1. alpha-Al2O3, complex formed by Cl on the O site and Ca on the Al site, charge 0, atom: Ca with 6 O at 2.02 to 2.85 Å and 1 Cl at 2.49 Å, part of the defect: PBEsol ΔSCF on r2SCAN geometries (remark: such values missed their lab check, which had only other elements) Ca 2p core-level shift with respect to Ca_Al in the -1 charge state 0.68 eV
2. 3C-SiC (F-43m, #216), interstitial Co atom, -1 charge state, excluding phonon scattering by free carriers: PBEsol (partly with r2SCAN force constants) + T-matrix and Boltzmann transport (remark: the same calculation in r2SCAN missed its lab check on dopants that give free carriers; the defect's scattering is probably a little low; may not be converged in the phonon mesh) lattice contribution to the thermal conductivity at room temperature with 1 × 10¹⁷ defects per cm³ 481 W/m·K, k_L (300 K, defect conc. 1e18 cm⁻³) 463 W/m·K, lattice thermal conductivity at room temperature for a defect concentration of 1 × 10¹⁹ cm⁻³ 375 W/m·K, lattice thermal conductivity (LTC) with 1 × 10^20 defects/cm^3 at room temperature 210 W/m·K, lattice thermal conductivity at room temperature for a defect concentration of 1 × 10²¹ cm⁻³ 83.2 W/m·K